{"formula": "α-cristobalite SiO₂(101) with 4.9 Q³ silanols/nm²", "case": "Sb atom (in C6H18Cl2GeSbSi2; bonded to Ge and 2 Si) of the adsorbed product of the step O-GeCl3* + Sb(SiMe3)3 → O-GeCl2(Sb(SiMe3)2)* + SiMe3Cl (earlier: GeCl4 binds at O-H and loses Cl as HCl), at a coverage of 0.61/nm²", "xc": "r2SCAN ΔSCF on r2SCAN+rVV10 geometries", "remark": "its lab check passed, but had no case like this; its calibration, in a metal, may not carry over; the product may have lower forms; less sure, as electrons probably drifted into a level that the hole pulls down", "core-level Sb 3d5/2 binding energy (from the vacuum level of the adsorbate-free surface, calibrated to one measured line) [eV]": 533.90}
{"formula": "Si(100)-(2×1) with two H atoms per dimer, one at each end", "case": "Sb atom (in C4H12N2Sb; bonded to 2 N, and to Si of the surface) of the adsorbed product of the step Si-H* + Sb(NMe2)3 → Si-Sb(NMe2)2* + HNMe2, at a coverage of 0.85/nm²", "xc": "HSE06 ΔSCF on r2SCAN+rVV10 geometries", "remark": "its lab check passed, but had no case like this; its calibration, in a metal, may not carry over; the product may have lower forms; less sure, as electrons probably drifted into a level that the hole pulls down", "core-level Sb 3d5/2 binding energy (from the vacuum level of the adsorbate-free surface, calibrated to one measured line) [eV]": 533.35}